r²SCAN on HSE06 geometries run on c-silicon, defect pair of substitutional Ge and substitutional Zn, charge -1, spin 1/2, about Cs symmetry, nucleus: Si with 4 Si at 2.35 to 2.36 Å, 3.81 Å from the atom with the most spin (remark: sensitive to the k-mesh) finished: site spin magnetisation (Voronoi-cell integration) = 0.032 electrons
r²SCAN on HSE06 geometries run on IGZO (P2/m, No. 10), defect pair of an Al atom occupying a Zn lattice site and a native O interstitial, Ga and Zn ordered in rows, charge 0, spin 1/2, about C1 symmetry, nucleus: O with 1 Al at 1.82 Å, 1 Ga at 1.82 Å, 1 O at 2.05 Å and 1 Zn at 2.24 Å, part of the defect, 2.05 Å from the atom with the most spin (remark: this charge is never the stable one) finished: site spin magnetisation (Voronoi-cell integration) = 0.420 electrons